Simulation summary

Au2 Ba1 Ca1 Mg1 (I-4m2), Zn dopant on a Mg site, substituted fraction x = 1/5 by hybrid DFT (HSE06) → density of states N(E) averaged over approximately EF ± 0.4 eV 0.518 states/eV per atom
C1 Ce1 Cr2 Si2 (P4/mmm), neutral Ce-site vacancy, periodic cell with 24 atoms by DFT (r2SCAN) → density of states N(E) averaged over approximately EF ± 0.4 eV 0.858 states/eV per atom
Ag3 Al1 Cu3 (R3m) by DFT (LDA) → density of states N(E) averaged over approximately EF ± 0.4 eV 0.279 states/eV per atom
YTaGe (P4/nmm), Sb substituting for Ge, 1 in 8 by hybrid DFT (HSE06) → density of states N(E) averaged over approximately EF ± 0.4 eV 0.625 states/eV per atom
Al3 Cu2 Ti5 (P-1), neutral antisite Ti on the Al sublattice (next to 3 Al, 1 Cu and 8 Ti), periodic cell with 30 atoms by hybrid DFT (HSE06) → density of states N(E) averaged over approximately EF ± 0.4 eV 0.656 states/eV per atom
S4 Se4 Sn3 Ti1 (Pm), Sb dopant on a Sn site (site 3 of 3), substituted fraction x = 1/6 by rVV10 → density of states N(E) averaged over approximately EF ± 0.4 eV 0.309 states/eV per atom
Ni4Au2Ag3 (C2/m) by DFT-PBEsol → density of states N(E) averaged over approximately EF ± 0.4 eV 1.373 states/eV per atom, near-EF spin polarization -23.44 %, maximum spin magnetic moment on a single atom 0.231 Bohr magnetons
TiNbWO8 (Amm2), Ta substituting for Nb, 1 in 4 by DFT-PBEsol → density of states N(E) averaged over approximately EF ± 0.4 eV 0.461 states/eV per atom, near-EF spin polarization -37.01 %, net magnetic moment of the simulation cell (spin only) 3.48 Bohr magnetons, maximum spin magnetic moment on a single atom 0.286 Bohr magnetons